Calculated properties

| Formula | System | Method | Remark | Result |
|---|---|---|---|---|
| NH$_{2}$/NH-terminated amorphous Si$_{3}$N$_{4}$ (4.3 NH$_{2}$/nm², 4.3 NH/nm²) | bis(ethylcyclopentadienyl)ruthenium adsorbed on a full inhibitor layer of octylphosphonic acid (bound by OctPO3H2 + NH2* → PC8H18O3* + NH3; 4.3 per nm²), simulation cell cross-section 1.16 nm² | transition-state theory on ωB97M-V//r²SCAN+rVV10 | not checked against measurements; one patch of a glass that a learned potential made; the slab has a lower form; with estimated vibrations | log10 of the first-order rate constant for molecular desorption in s⁻¹ at 150 °C 10.9; log10 of the first-order rate constant for molecular desorption in s⁻¹ at 250 °C 12.3 |
| a-MoO$_{3}$ with 4.1 OH/nm² (Mo native oxide model) | reaction Mo(C6H6)2 → C12H11Mo* + H* (by C-H scission, and then H2O leaves to the gas, taking the surface's OH with it), surface cell area 1.46 nm², p = 10 Pa | transition-state theory on optB88-vdW//r²SCAN+rVV10 | r2SCAN+rVV10 missed its lab check on sticking probabilities; a higher saddle may lie on the way; a lower path may exist; a structure isn't fully relaxed; its electronic state is in doubt; one patch of a glass that a learned potential made; other bonds change too; the path was followed in a higher electronic state | Arrhenius activation energy E$_{a}$ with the adsorbed state as initial state, T = 250 °C 0.97 eV; lg(k/s⁻¹) for the reaction starting from the adsorbed state, 250 °C 6.1; log10 of the rate constant of the reverse reaction in s⁻¹ at 250 °C 11.0; log10 of the reactive uptake coefficient at 250 °C 0.0 |
| bare TiN(100) | reaction [C6H6O3P]* + Ru(tmm)(CO)3 → [C6H6O3P]Ru(tmm)(CO)2* + CO (Ru(tmm)(CO)3 = tricarbonyl(trimethylenemethane)ruthenium) at a full inhibitor layer of phenylphosphonic acid (bound by PhPO3H2 → PC6H6O3* + ½ H2; 4.5 per nm²), 1.78 nm² cell | r²SCAN+rVV10 | not checked against measurements; from a constrained structure, not a true saddle | apparent barrier (transition state vs. separated reactants) 5.25 eV |
| a-HfO$_{2}$ (6.7 OH/nm²) | reaction HfCl4 → HfCl3* + Cl* at a full inhibitor layer of methanethiol (bound by MeSH + OH* → CH3S* + H2O; 3.3 per nm²), less one molecule per cell,, surface cell area 1.19 nm², p = 10 Pa | transition-state theory on rev-vdW-DF2//r²SCAN+rVV10 | not checked against measurements; one patch of a glass that a learned potential made; with estimated vibrations | lg(k/s⁻¹) for the reaction starting from the adsorbed state, 250 °C 4.9 |
| bare Cu(111) | HfCl4 adsorbed on a full inhibitor layer of CF3C2H4SH (bound by CF3C2H4SH → C3H4SF3* + ½ H2; 6.1 per nm²), less one molecule per cell,, 1.48 nm² cell | transition-state theory on r²SCAN+rVV10 | not checked against measurements; the reference layer relaxed to a lower form; with estimated vibrations | log10 of the first-order rate constant for molecular desorption in s⁻¹ at 150 °C 12.5 |
| bare Ru(0001) | reaction TiBr4 → TiBr3* + Br* at a full inhibitor layer of aniline (bound by aniline → C6H6N* + ½ H2; 1.9 per nm²), less one molecule per cell,, 1.57 nm² cell | r²SCAN+rVV10 | not checked against measurements; other bonds change too | ΔE$_{r}$ for forming the adsorbed products from the non-interacting reactants -4.66 eV |
| a-SiO$_{2}$ (4.1 OH/nm²) | reaction O-H* + Ru(EtCp)2 → O-Ru(EtCp)* + EtCpH (Ru(EtCp)2 = bis(ethylcyclopentadienyl)ruthenium) at a full inhibitor layer of octylphosphonic acid (bound by OctPO3H2 + OH* → PC8H18O3* + H2O; 4.1 per nm²), less one molecule per cell,, surface cell area 1.45 nm², p = 10 Pa | transition-state theory on rev-vdW-DF2//r²SCAN+rVV10 | not checked against measurements; from a constrained structure, not a true saddle; one patch of a glass that a learned potential made; the reference layer relaxed to a lower form; the slab has a lower form; with estimated vibrations | lg(k/s⁻¹) for the reaction starting from the adsorbed state, 250 °C -22.3 |
| bare W(110) | bis(cyclopentadienyl)dimethylhafnium adsorbed on a full inhibitor layer of aniline (bound by aniline → C6H6N* + ½ H2; 2.7 per nm²), less one molecule per cell,, 1.48 nm² cell | rev-vdW-DF2//r²SCAN+rVV10 | not checked against measurements | molecular adsorption energy, E(surface + molecule) − E(surface) − E(molecule) -0.93 eV |
| a-Si$_{2}$N$_{2}$O with mixed termination (1.7 NH$_{2}$ + 3.4 OH + 3.4 NH per nm²) | reaction O-H* + Ru(EtCp)2 → O-Ru(EtCp)* + EtCpH (Ru(EtCp)2 = bis(ethylcyclopentadienyl)ruthenium) at a full inhibitor layer of (dimethylamino)trimethylsilane (bound by SiMe3(NMe2) + H* → SiC3H9* + C2H7N; 2.5 per nm²), less one molecule per cell,, surface cell area 1.18 nm², p = 10 Pa | transition-state theory on optB88-vdW//r²SCAN+rVV10 | not checked against measurements; its edge-sharing tetrahedra may be unusually reactive; one patch of a glass that a learned potential made; the slab has a lower form; with estimated vibrations | log10(r$_{net}$ / s⁻¹) per site at 150 °C, competing reactions neglected -20.4; log10(r$_{net}$ / s⁻¹) per site at 250 °C, competing reactions neglected -16.8; log10(r$_{net}$ / s⁻¹) per site at 350 °C, competing reactions neglected -14.4 |
| bare Mo(110) surface | Mo(CO)6 adsorbed on a full inhibitor layer of 3-hexyne (bound by hexyne → C6H9* + ½ H2; 3.3 per nm²), simulation cell cross-section 1.54 nm² | rev-vdW-DF2//r²SCAN+rVV10 | not checked against measurements | molecular adsorption energy, E(surface + molecule) − E(surface) − E(molecule) -0.39 eV |
| a-Al$_{2}$O$_{3}$ (7.2 OH/nm²) | Mo(CO)6 adsorbed on a full inhibitor layer of trimethoxy(phenyl)silane (bound by SiPh(OMe)3 + H* → SiC8H11O2* + CH4O; 1.8 per nm²), surface cell area 1.11 nm², p = 10 Pa | transition-state theory on HSE06-D3(BJ)//r²SCAN+rVV10 | not checked against measurements; one patch of a glass that a learned potential made; the slab has a lower form; with estimated vibrations | log10 θ$_{eq}$ of the intact molecule at 250 °C, neglecting reactions -7.4 |